DFT results

compound; space group; case; theory; remark; result
HfPtNi4; F-43m; -; AM05; -; N(E) within ~0.4 eV of E_F 1.168 states/eV per atom
Ti2Ir2SiGe; Pmn21; -; HSE06; -; "N(E) within ~0.4 eV of E_F 0.502 states/eV per atom; energy relative to the composition-weighted average of TiIrSi and TiIrGe in their Pnma forms 2.683 meV atom⁻¹"
rhombohedral SrPt3; R-3m; neutral O in an interstitial position, supercell of 36 atoms; PBEsol; -; N(E) within ~0.4 eV of E_F 0.558 states/eV per atom
orthorhombic Ti5W; Cmmm; -; r2SCAN+SOC; -; N(E) within ~0.4 eV of E_F 1.332 states/eV per atom
triclinic PdGaF6; P-1; neutral vacant F site (site 3 of 3), supercell of 32 atoms; PBEsol; -; N(E) within ~0.4 eV of E_F 0.369 states/eV per atom
orthorhombic Ba4Pd3Cu; Pmm2; Pd-site Li (site 1 of 3), 1 in every 12 substituted; r2SCAN+rVV10; -; N(E) within ~0.4 eV of E_F 0.504 states/eV per atom
trigonal Hf3PdNiAuAl3; P3; -; MS0; -; N(E) within ~0.4 eV of E_F 0.544 states/eV per atom
C15 ScIr2; -; Sc-site Nb, 1 in every 8 substituted; MS2; doubtful: the average over energy may be far from the value at the Fermi level itself, and can even change the other way; N(E) within ~0.4 eV of E_F 0.834 states/eV per atom